DFT results

At the transition-state theory on r²SCAN+rVV10 level, the etch step (*O)3Si(NH2) + HCl(g) → (*O)2SiCl(NH2) + *OH (HCl breaking the Si-O back bond) on α-cristobalite SiO2(101) with 4.9 single silanols per nm² (1.63 nm² cell) (remark: this method missed its lab check on barriers; a higher saddle may lie on the way; a proton is already shared or passed in the adsorbed state) shows a log10 of the rate constant in s⁻¹ for reaction from the adsorbed state at 25 °C of -20.1, a log10 of the rate constant in s⁻¹ for reaction from the adsorbed state at 250 °C of -6.0 and a log10 of the rate constant in s⁻¹ for reaction from the adsorbed state at 600 °C of 1.6.

According to transition-state theory on HSE06-D3(BJ)//r²SCAN+rVV10 with a ωB97M-V cluster correction, the etch step (*Ge)2(*SiH)Ge(OH) + H2O(g) + H2O(g) → (*Ge)(*SiH)Ge(OH)2 + *GeH + H2O(g) (H2O breaking the Ge-Ge back bond, with a second H2O as the proton's relay) on Si0.5Ge0.5(100)-(2×1), with one H on each dimer atom (1.22 nm² cell) (remark: r2SCAN+rVV10 missed its lab check on barriers; one random arrangement of the alloy) has a log10 of the rate constant in s⁻¹ for reaction from the adsorbed state at 25 °C of -22.3, a log10 of the rate constant in s⁻¹ for reaction from the adsorbed state at 250 °C of -8.0 and a log10 of the rate constant in s⁻¹ for reaction from the adsorbed state at 600 °C of -0.4.

According to transition-state theory on HSE06-D3(BJ)//r²SCAN+rVV10, the etch step (*N)2(*NH)SiF + HF(g) + HF(g) → (*N)2SiF2···*NH2 + HF(g) (HF adding across the Si-N back bond (to *NH), with a second HF as the proton's relay) on OH/NH-terminated β-Si3N4(0001) (6.0 OH/nm², 6.0 NH/nm²) (1.50 nm² cell) (remark: r2SCAN+rVV10 missed its lab check on barriers; a higher saddle may lie on the way; the products lie above the transition state; the surface is metastable, as it has a lower form) has a log10 of the rate constant in s⁻¹ for reaction from the adsorbed state at 25 °C of -3.4.

According to transition-state theory on rev-vdW-DF2//r²SCAN+rVV10, the reaction Si-H* + La(iPrCp)3 → Si-La(iPrCp)2* + iPrCpH (ligand exchange on a hydrogen-ended surface) on H-terminated Si(100)-(2×1) with one H per dimer atom (1.18 nm² cell) (remark: not checked against measurements; crowded by its periodic images; the products lie above the transition state) has a log10 of the rate constant (s⁻¹) for reaction from the adsorbed state at 100 °C of -1.9, a log10 of the rate constant (s⁻¹) for reaction from the adsorbed state at 200 °C of 1.2, a log10 of the rate constant (s⁻¹) for reaction from the adsorbed state at 300 °C of 3.2 and a log10 of the rate constant (s⁻¹) for reaction from the adsorbed state at 400 °C of 4.7.

According to transition-state theory on r²SCAN+rVV10, the etch step I(g) → I (on its neighbour Ge), with the surface's Ge-Ge (the named bond) parted, which frees GeI3 (the first reaction of I• near the Ge-Ge back bond of (*Ge)GeI3) on Ge(111), with one H on each top Ge atom (1.25 nm² cell) (remark: this method missed its lab check on barriers; a barrierless path may exist; a lower path may exist; another bond may react more easily; semilocal DFT tends to lower or remove radicals' barriers) has a log10 of the rate constant (s⁻¹) from the adsorbed state at 25 °C of 0.0, a log10 of the rate constant (s⁻¹) from the adsorbed state at 250 °C of 5.4 and a log10 of the rate constant (s⁻¹) from the adsorbed state at 600 °C of 8.3.

According to transition-state theory on r²SCAN+rVV10, the ligand transfer F* + Al(CH3)3 → CH3* + AlF(CH3)2, which hands CH3 to a top Al atom (originally bonded to 3 O and 3 F; already with 1 CH3 in place of as many F) on fluorinated α-phase Al2O3(0001) with 15.3 F per square nanometre (1.37 nm² cell) (remark: this method missed its lab check on barriers; a surface atom is also pulled from its site; other bonds change too; the products lie above the transition state) has a log10 of the rate constant (s⁻¹) from the adsorbed state at 150 °C of -12.2, a log10 of the rate constant (s⁻¹) from the adsorbed state at 250 °C of -7.4 and a log10 of the rate constant (s⁻¹) from the adsorbed state at 350 °C of -4.2.